Simulation summary

According to r2SCAN meta-GGA, MnP-type PdGe in Pnma (remark: doubtful: it includes the strain energy of another functional's geometry) has an energy of formation of -0.4 eV/atom.